Simulation summary

| formula | space group | functional | CBM effective mass [mₑ] |
|---|---|---|---|
| ordered YAl0.5In0.5N2 | #25 | DFT (PBE) | 0.48 |